DFT results

We ran r²SCAN on HSE06 geometries on a Ga–vacancy defect pair (Ga_Zr–Va_O) in monoclinic zirconium dioxide (space group P2₁/c) (charge +2, spin 1/2, on the O site with 3 Zr at a mean 2.09 Å, about C1 symmetry, nucleus: Zr with 6 O at 2.02 to 2.20 Å, 2.18 Å from the atom with the most spin) (remark: the isotropic part lacks core polarization; in a test radical the isotropic part was over 25% off the all-electron value) and found that its axial ⁹¹Zr hyperfine coupling b (A∥ = a + 2b) is 0.57 MHz.